Simulation summary

## Rb2LiUCl6 [Fm-3m]
r2SCAN+U results
field gradient Vzz (Rb): 0.00 ×10²¹ V/m²
field gradient Vzz (Li): 0.00 ×10²¹ V/m²
field gradient Vzz (U): 0.00 ×10²¹ V/m²
field gradient Vzz (Cl): 2.76 ×10²¹ V/m²
field gradient's asymmetry (Cl): 0.00
quadrupole coupling size (Cl): 5.45 MHz